formula  symmetry  system  method  remark  E_surf [J/m²]
AgTaN2  I-42d  (112) surface  DFT (r2SCAN)  may be polar  1.98
(10-14)-oriented dolomite-type MnSn(BO₃)₂ surface  -  -  r2SCAN+U  -  0.97
TaNi2  I4/mmm  (110) surface, no spin  DFT (r2SCAN)  -  2.32
(001)-oriented ScRuP surface  Pnma  -  DFT (r2SCAN)  -  1.96
RbBO₂ (rubidium metaborate)  R-3c  (10-11) surface plane  DFT (r2SCAN)  -  0.29
(103)-oriented WRu₃Si₂ surface  P4/mmm  -  DFT (r2SCAN)  -  2.31
(100)-oriented ZrVMo surface  Imma  -  DFT (r2SCAN)  -  2.50
(5-4-13)-oriented Fe₈Al surface  R-3  -  DFT (r2SCAN)  -  2.57
(30-31)-oriented La₃CuSiS₇ surface  P6₃  -  r2SCAN+rVV10  perhaps lowered by a distortion  0.91
(101)-oriented NbReSi surface  Pnma  -  DFT (r2SCAN)  -  2.41
(130)-oriented Sr₂Cu₃Sn₅ surface  Ibam  -  DFT (r2SCAN)  -  0.64
(20-1)-oriented Li₂Nb₄O₁₁ surface  C2/c  -  DFT (r2SCAN)  -  0.91
BaSrGdBiO6  P-1  (1-10) surface  r2SCAN+rVV10  -  1.20
(0001)-oriented Ir₂PbSn₂ surface  P6₃/mmc  -  DFT (r2SCAN)  -  0.89
(110)-oriented Ag₂HgGeTe₂S₂ surface  C2  -  r2SCAN+rVV10  perhaps lowered by a distortion  0.41
Pt6CuGa  Fm-3m  (331) surface  DFT (r2SCAN)  -  1.77
(101)-oriented NdRh₂P₂ surface  P4/nmm  -  DFT (r2SCAN)  -  1.24
(01-11)-oriented Ir₂AlGe₂ surface  P-3m1  -  DFT (r2SCAN)  -  1.10
(001)-oriented AgZn₂AlTe₄ surface  I-42m  -  r2SCAN+rVV10  -  0.48
(20-1)-oriented Hf₃ZrO surface  Cm  -  DFT (r2SCAN)  -  2.08
(011)-oriented RbNdZnSe₃ surface  Cmcm  -  DFT (r2SCAN)  -  0.39
Au12ZnIn3  Pmm2  (031) surface  DFT (r2SCAN)  -  0.65
(100)-oriented CuHg₂AlS₄ surface  I-42m  -  r2SCAN+rVV10  -  0.59
(001)-oriented La₂SnTe surface  I4₁/amd  -  r2SCAN+rVV10  -  0.67